Calculated properties

Task: estimate the r2SCAN+rVV10 result for the (20-1) surface of monoclinic Dy2O3 [C2/m].
Answer: surface energy γ 1.15 J m-2

Q: What does r2SCAN give for orthorhombic ZrSnTe4 [Cmc2_1, No. 36]?
A: The elastic shear modulus is 13 GPa and the modulus of elasticity is 31 GPa.